Q: What does r2SCAN meta-GGA give for the (110) surface of ErMgHg2 (Fm-3m)?
A: The γ_surf is 0.99 J/m2.

Q: What does r2SCAN meta-GGA give for the (0001) surface of PbTi2GeO6 (R3)?
A: The γ_surf is 0.28 J/m2.